- CC(O)CHC(CF2)O* → CC(O)CHC(CF)O* + F* on Al/Cu-terminated η2-CuAl(001) (axes b < c < a): RPBE//rev-vdW-DF2 (remark: not checked against measurements; the surface itself rearranges) Δ_rE for separately adsorbed species -1.39 eV
- amorphous multicomponent oxide with In, Ga and Zn cations in a mole ratio of 2:1:2, O atom (of a hydroxyl; neighbours Zn at 1.96 Å (which has 4 O), Zn at 2.01 Å (4 O), In at 2.28 Å (6 O); H at 0.981 Å; 0.98 Å from the defect) at interstitial H (charge +1; as a hydroxyl; nearest metals Zn at 2.5 Å, Zn at 2.5 Å, Ga at 2.5 Å, In at 2.7 Å and In at 3.2 Å): r2SCAN with half a core hole (remark: such values missed their lab check; a learned potential made the glass) ΔE_onset (O K-edge XAS, relative to the same atom without the defect) 2.91 eV, change in oxygen K-edge X-ray absorption centroid energy from that of the same atom without the defect 1.32 eV